Simulation summary

amorphous In-Ga oxide (In:Ga = 1:2), H atom (neighbours Ga at 1.66 Å (which has 4 O), In at 2.10 Å (6 O); nearest O at 2.53 and 2.60 Å) at an O vacancy holding one H (charge 0; as H on metal; the missing O was bonded to 2 In and 2 Ga; nearest metals Ga at 1.7 Å, Ga at 2.3 Å, In at 2.4 Å, In at 2.6 Å and Ga at 3.6 Å) by HSE06 on r2SCAN geometries (remark: not checked against measurements; a learned potential made the glass; it may ionize in a larger cell; this form is never the stable one in HSE06) -> isotropic hyperfine constant A_iso of ¹H 8.0 MHz, principal value of A(¹H) with the smallest magnitude 7.2 MHz, middle eigenvalue of the ¹H hyperfine matrix (ordered by magnitude) 7.3 MHz, principal value of A(¹H) with the largest magnitude 9.4 MHz
amorphous Ga-Zn mixed oxide with a molar Ga-to-Zn ratio of 2:1, H atom (neighbours Ga at 1.67 Å (which has 4 O), Zn at 1.86 Å (4 O); nearest O at 2.43 and 2.50 Å) at an O vacancy holding one H (charge 0; as H on metal; the missing O was bonded to 2 Ga and 2 Zn; nearest metals Ga at 1.8 Å, Ga at 2.0 Å, Zn at 2.1 Å, Zn at 2.7 Å and Zn at 2.8 Å) by LAK on r2SCAN geometries (remark: not checked against measurements; a learned potential made the glass; this form is never the stable one in HSE06) -> isotropic hyperfine constant A_iso of ¹H 159 MHz, principal value of A(¹H) with the smallest magnitude 154 MHz, middle eigenvalue of the ¹H hyperfine matrix (ordered by magnitude) 157 MHz, principal value of A(¹H) with the largest magnitude 165 MHz